First-principles data

## high quartz (SiO2), +1.6% (11-20) biaxial strain
non-SCC DFTB (tight binding) results
energy relative to the unstrained cell: 4.515 meV/atom
mean in-plane stress, positive in tension: 3.482 GPa